Within WC, ordered Cd0.5Zn0.5S [P6_3mc] ((10-10)-plane biaxial strain: +2%) is found to have a V/N of 22.3 Å³ per atom.